Co11Ga (P-3m1) was studied in DFT-r2SCAN, where its largest atomic moment equals 1.92 μB, its magnetisation equals 1.69 T, its size of the spin polarisation at Fermi level equals 61 % and its lead of parallel spins over the best other order equals 19 meV per magnetic atom.
HeHf18 (P-6m2, #187) (no spin) was studied in DFT-r2SCAN, where its formation energy equals 0.15 eV/atom.